Simulation summary

B6Ta2W in R-3m by MS-PBEl → electronic DOS in a window of about ±0.4 eV centered on the Fermi energy 0.343 states/eV per atom, mixing enthalpy with respect to P6/mmm TaB2 and P6/mmm WB2 -0.417 meV/atom
Rh2Ru in I4/mmm, neutral Rh vacancy (V(Rh)), 27 atoms per supercell by PBEsol → electronic DOS in a window of about ±0.4 eV centered on the Fermi energy 1.128 states/eV per atom
W2RuB2 in P4/mbm by r²SCAN → electronic DOS in a window of about ±0.4 eV centered on the Fermi energy 0.548 states/eV per atom
Cs2NbClI5 in I4mm, Te substituting for Cl, 1 in 4 by HISS → electronic DOS in a window of about ±0.4 eV centered on the Fermi energy 0.223 states/eV per atom